substitutionally Mn-doped Σ5 (310)[001] symmetric tilt GB in fcc Cu, GB area per Mn atom 0.20 nm², pulled perpendicular to the GB at 0 K with Poisson contraction suppressed, GBs spaced 12 Å apart in a 40-site bicrystal of minimum transverse size 3.6 Å / DFT-PBEsol (remark: not checked against measurements; usually a few % past an instability) / peak normal stress σ_max in an ab initio tensile test 20.3 GPa
AlN (space group P63mc), ordered alloy with O on 1 of 8 N sites, wurtzite structure, neutral Al8N7O cell of symmetry P1, in tension along [0001], other stresses relaxed / HSE06 on r2SCAN geometries (remark: not checked against measurements; the cell distorts with no load, and only one orientation of that was followed; a metastable form, as the cell has a lower one with no load; earlier instabilities weren't tested) / ideal tensile strength estimated at the r2SCAN peak strain 36.3 GPa